First-principles data

compound  case  method  remark  alloy formation energy referenced to the corresponding Bi$_2$Se$_2$Te and Sb$_2$Se$_2$Te sheets [meV atom⁻¹]
BiSbSe$_2$Te  2D slab  WC  doubtful: it includes the strain energy of another functional's geometry  0.626